Simulation summary

1. CdAl4As4Te (space group I-4), neutral Cd vacancy: r2SCAN+rVV10 change in total supercell magnetisation on introducing a vacancy 2 μB
2. BaZnO2 (space group P3_121), neutral O vacancy: DFT-HSE06 change in total supercell magnetisation on introducing a vacancy 0.00 μB
3. Y5Ir13 (space group P-6m2), neutral Ir vacancy: DFT-r2SCAN change in total supercell magnetisation on introducing a vacancy 0.00 μB
4. RbAgZrSeS2 (space group Cmcm), neutral Ag vacancy: r2SCAN+rVV10 change in total supercell magnetisation on introducing a vacancy 0.00 μB
5. Cu2WTe4 (space group P-42c), neutral Cu vacancy: r2SCAN+rVV10 change in total supercell magnetisation on introducing a vacancy 0.00 μB
6. NiScAlO4 (space group P4_122), neutral O vacancy: r2SCAN+U change in total supercell magnetisation on introducing a vacancy 0.00 μB
7. InPaO4 (space group P2/c), neutral O vacancy: r2SCANh change in total supercell magnetisation on introducing a vacancy 0.00 μB
8. NaHf2N3 (space group P-3m1), neutral N vacancy: DFT-PBEsol change in total supercell magnetisation on introducing a vacancy 0.00 μB
9. Cd4Se3S (space group Pmn21), neutral Se vacancy: r2SCAN+rVV10 change in total supercell magnetisation on introducing a vacancy 0.00 μB
10. K3LiMgNiAs2S2 (space group P222_1), neutral S vacancy: DFT-r2SCAN change in total supercell magnetisation on introducing a vacancy 0.00 μB
11. Cd10Ga3O16 (space group R-3m), neutral O vacancy: DFT-r2SCAN change in total supercell magnetisation on introducing a vacancy -2.08 μB
12. MgSn(BO3)2 (space group R-3), neutral O vacancy: DFT-r2SCAN change in total supercell magnetisation on introducing a vacancy 0.00 μB